Simulation summary

crystal & symmetry & case & functional & remark & result \\
\hline
amorphous phase of In-Ga-Zn-O with 4:2:3 cation stoichiometry & - & In atom (neighbours O at 2.04, 2.04, 2.06 and 2.07 Å; nearest metal Ga at 3.26 Å; 4.85 Å from the defect) at an O vacancy (charge +1; the missing O was bonded to 1 In, 1 Ga and 1 Zn; nearest metals Ga at 1.9 Å, Zn at 2.4 Å, In at 2.5 Å, Zn at 2.9 Å and In at 3.5 Å) & HSE06 on r2SCAN geometries & not checked against measurements; a learned potential made the glass; it may ionize in a larger cell; this method's Ga and In couplings were 30 to 70% too small in two measured radicals; the isotropic part lacks core polarization; this form is never the stable one in HSE06 & ¹¹⁵In isotropic hyperfine coupling constant 161 MHz; ¹¹⁵In hyperfine coupling tensor principal component (smallest in magnitude) 159 MHz; principal value of A(¹¹⁵In) with the second-largest magnitude 159 MHz; largest-magnitude eigenvalue of the In-115 hyperfine matrix 166 MHz \\
iridium & Fm$\bar{3}$m, No. 225 & interstitial S at the dislocation whose line lies at 60° to its 1/2⟨110⟩ Burgers vector, slip vector 1/2⟨110⟩ on (111), line sense along ⟨110⟩, one defect per 8.1 Å of dislocation length & PBEsol & - & shortest bond length of S at the dislocation core 2.2 angstrom; net charge of S at the dislocation core from Löwdin population analysis 0.24 e; distance of the lowest-energy site from the dislocation core centre 5.3 angstrom; ΔV/V (Voronoi) of its most favorable site in the clean core 5.9 % \\
the gas-phase dissociative ionization e⁻ + AlH(iPr) → AlH + iPr⁺ + 2 e⁻ & - & - & ωB97M-V//ωB97X-D3(BJ) & not checked against measurements & E$_{th}$ (thermochemical, 0 K) 8.62 eV \\
Si(110) covered by a monolayer of hydrogen (one atom bound to each uppermost Si) & - & reaction SiH4 → SiH3* + H* (opening one of the surface's Si-Si bonds), 1.25 nm² supercell, gas pressure 10 Pa & transition-state theory on HSE06-D3(BJ)//r2SCAN+rVV10 & r2SCAN+rVV10 missed its lab check on sticking probabilities; the product can fall back, so it assumes a further step that takes 1 s; with estimated vibrations & log10 of the net rate per site in s⁻¹ at 150 °C, for this reaction in the absence of competing ones -26.1; log10 of the net rate per site in s⁻¹ at 250 °C, for this reaction in the absence of competing ones -20.7; log10 of the net rate per site in s⁻¹ at 350 °C, for this reaction in the absence of competing ones -17.8; log10 of the net rate per site in s⁻¹ at 450 °C, for this reaction in the absence of competing ones -16.9 \\
IGZO & P2/m, No. 10 & Sn$_\text{Ga}$–V$_\text{Ga}$ center, Ga and Zn ordered in rows, charge -1, spin 1/2, about C1 symmetry, nucleus: O with 1 Ga at 1.88 Å and 1 Zn at 1.99 Å, with the most spin & r2SCAN on HSE06 geometries & this charge is never the stable one; in a test radical the isotropic part was over 25% off the all-electron value & isotropic hyperfine parameter a for ¹⁷O -83.5 MHz; axial component of the ¹⁷O hyperfine tensor, (A∥ − A$_{iso}$)/2 -102 MHz \\
a-SiO$_{2}$ with OH coverage of 4.1 nm⁻² & - & surface O atom (bonded to Si; accepting an H bond from N, accepting an H bond from O; 0.1 Å below the adsorbate-free surface's top heavy atom) beside reacted HNEt2 (turned into C4H12N (with H from the slab, with no bond to the surface)), coverage 0.69 × 10¹⁴ cm⁻² & HSE06 ΔSCF on r2SCAN+rVV10 geometries & its lab check passed, but had no case like this; one small patch, and a learned potential made the glass; the surface is metastable, as it has a lower form; other products may be lower & O 1s BE (vs. E$_{vac}$ of the adsorbate-free surface, one-point calibration to experiment) 536.11 eV; O 1s binding energy shift relative to the substrate peak -2.06 eV \\
elementary step cyclo[CCCHCHCH]_ads → CCHCHCHC_ads at the Al/Ir-terminated IrAl(110) surface & - & - & rev-vdW-DF2 & the barrier may be too low, as DFT didn't follow the whole path & d(C–C) at the saddle point for the bond being cleaved 2.25 angstrom; transition-state imaginary-mode wavenumber with immobile slab atoms, sign dropped 152 1/cm; q$_{Bader}$(ads) at the TS -1.38 e; ZPE difference between transition state and initial state -0.06 eV \\
gaseous BaCl⁻ & - & anion of: barium monochloride & ωB97M-V//ωB97X-D3(BJ) & - & 2S+1 (ground state) 1 \\